PET-MAD-S 1.6 (machine-learned potential) gives a neutral As vacancy defect (site 1 of 4) in triclinic AlIn5As4Sb2 (No. 1) (24-atom cell, chemical potentials of the pure elements) a defect formation energy of 2.44 eV.
r²SCAN predicts that substitutional Mg on the Bi site (site 2 of 4) in tetragonal Bi9La2Sr (No. 123) (sublattice concentration 1/18) has a lattice constant c of 15.44 Å, a mean distance from the doped site to its 12 nearest neighbours of 3.528 Å and a change in volume per atom of -0.816 %.